r2SCAN+rVV10 run on clean Ru(0001), surface Ru atom (bonded to 9 Ru, and to 2 C of the adsorbate; 0.1 Å above the adsorbate-free surface's top heavy atom) beside intact adsorbed imidazole, coverage 0.99 per nm² finished: length of the shortest ruthenium–ruthenium bond = 2.68 Å, longest Ru–Ru bond length = 2.74 Å, shortest Ru–C bond length to the adsorbate = 2.16 Å, longest Ru–C(ads) bond length = 2.27 Å